Simulation summary

## the reaction CH2CCCHCHC* → CHCCCHCHC* + H* on Rh(211)
harmonic transition-state theory on rev-vdW-DF2 results
remark: this method missed its lab check on barriers
log10(k_1/s⁻¹), forward step, T = 200 °C: 7.8
log10(k_1/s⁻¹), forward step, T = 300 °C: 8.8
log10(k_1/s⁻¹), forward step, T = 400 °C: 9.5
base-10 logarithm of the per-site reverse rate constant in s⁻¹ at 300 °C and unit coverages: 6.6

## SiHF3(ads) → SiHF2(ads) + F(ads) on Si-terminated Mo3Si(110)
harmonic transition-state theory on r2SCAN+rVV10//rev-vdW-DF2 results
remark: the same calculation in rev-vdW-DF2 missed its lab check on barriers
log10(k_1/s⁻¹), forward step, T = 200 °C: 3.8
log10(k_1/s⁻¹), forward step, T = 300 °C: 5.4
log10(k_1/s⁻¹), forward step, T = 400 °C: 6.6
base-10 logarithm of the per-site reverse rate constant in s⁻¹ at 300 °C and unit coverages: 6.7
log10 of the reaction probability per incident gas molecule at 300 °C: -3.2